tetragonal Ba2InO3F in P4/nmm, biaxial ε_∥ = +2%, (001) plane by GGA-PBEsol => ε_s 36.3